Calculated properties

ScAl4As5 (I-4) by GGA-PBEsol => atomic volume 24 Å³/atom
NiAlGe (F-43m, #216) by optPBE-vdW => atomic volume 15 Å³/atom
CsRbBi2F8 (C2, #5) by SevenNet-l3i5+D3(BJ) (machine-learned potential) (remark: without LO-TO splitting) => top zone-centre optical mode 426 cm⁻¹
NbRuNiAl (I-4m2) by GGA-PBEsol => lowest Γ-point phonon frequency excluding acoustic modes (imaginary reported as negative) 154.9 cm⁻¹
MgNbCu4 (F-43m) by DFT-LDA => average DOS within approximately ±0.2 eV of the Fermi level 0.831 states/eV per atom
HfTiZn4 (Pmmm, #47) by GGA-PBEsol => K0 119 GPa
K2TiCl2I4 (C2/m) by r²SCAN => atomic volume 36 Å³/atom
Cd4RhCu (I422, #97) by HSE (remark: doubtful) => formation enthalpy -0.2 eV atom⁻¹
rutile WO2 by HSE (remark: doubtful: the cells may differ in a second way, such as a distortion that only some of them made, so their differences needn't come from the stated change) => maximum phonon frequency at Γ (simulation cell) 731.4 cm⁻¹
WAs2 (C2/m) by r²SCAN => atomic volume 17 Å³/atom
WMoTiC3 (P-6, #174) by HISS => computed band gap 0.0 eV
Pb2ZnSn2S5 (R-3m, #166) by PET-OMat-S (machine-learned potential) => single-crystal elastic constant C11 14.09 GPa, single-crystal elastic constant C12 102.4 GPa, single-crystal elastic constant C13 45.03 GPa, single-crystal elastic constant C33 88.14 GPa, single-crystal elastic constant C44 -5.38 GPa